DFT results

With DFT (PBEsol), we obtain for PbTiO3 in its perovskite form ((111) film, +2% equibiaxial in-plane strain, Cm phase, pseudocubic axes labelled so that a ≤ b ≤ c) (remark: not checked against measurements; the cell is polar, so this may be a frozen ferroelectric's response) an ionic polarization calculated from formal charges of 53.6 μC cm⁻².